compound; space group; system; theory; remark; largest atomic spin magnetic moment [Bohr magnetons]
rhombohedral VCrCl6; R3; -; PBE; -; 2.729
ZnCo3Br8; -; atomically thin sheet; r2SCAN; -; 2.591
wurtzite ZnO; P63mc; N substituting for O, 12.5% N; r2SCAN; -; 0.384
kyanite (Al2SiO5); -; neutral V(Al) center (site 3 of 4), periodic cell with 32 atoms; LDA; doubtful: differences from other cells or methods may come from unequal k-meshes, smearings or other settings; 0.305
Ca2Ti2MnO8; C2/m; (110) surface, 5.2 Å film; optB88-vdW; -; 2.655
wolframite-type nickel tungstate; -; (001) facet, 9.8 Å thick layer; PBEsol; -; 1.538
chromium oxybromide; -; atomically thin sheet; revPBE; -; 2.403
O3-type NaRuO2; -; (11-20) facet, 4.7 Å thick layer; r2SCAN; -; 1.420